Hf₀.₅Zr₀.₅O₂ in the polar orthorhombic Pca2_1 phase, (011) film at -3% biaxial strain, one quasi-random Hf16Zr16O64 cell, uniform polarization reversal with the polar and spacer layers swapping roles / HSE06 on r2SCAN+rVV10 geometries / computed energy band gap (at the transition state): 5.83 eV
tetragonal P42/nmc HfO₂ with Sc and V substituting 6.25% and 6.25% of the cations, respectively, stress-free, one quasi-random Hf28Sc2V2O64 cell / HSE06 hybrid DFT (remark: not checked against measurements; the tetragonal cell is distorted, and is tetragonal only on average) / computed energy band gap (counting any defect levels): 4.13 eV